Computed values

K2N3Br (space group P4/mbm) | DFT (PBEsol) | electron effective mass: 0.70 electron masses
HfTi2SnC4 (space group P3m1) | GLLB-SC (remark: doubtful) | electron effective mass: 1.09 electron masses
Cs2GeCl5I (space group I4mm) | BEEF-vdW | electron effective mass: 0.58 electron masses
LiLaS2 (space group P-3m1) | TASK | electron effective mass: 0.83 electron masses